A surface Ir atom (bonded to 9 Ir, and to S of the adsorbate; 1.1 Å below the adsorbate-free surface's top heavy atom) beside reacted SOCl2 (split into ClOS (on Ir and O) and Cl (on Ir)) on (2×2)-O_fcc/Ir(111) at θ_O = 0.25 (coverage 0.98 per nm²) was studied in r2SCAN ΔSCF on r2SCAN+rVV10 geometries (remark: other products may be lower), where its Ir 4f7/2 core-level binding energy relative to E<sub>F</sub> (calibrated against one experimental peak) equals 60.67 eV, its Ir 4f7/2 binding energy shift relative to the substrate peak equals -0.14 eV, its Ir 4f7/2 initial-state shift vs. the substrate line equals -0.32 eV and its Ir 4f7/2 final-state shift vs. the substrate line equals 0.18 eV.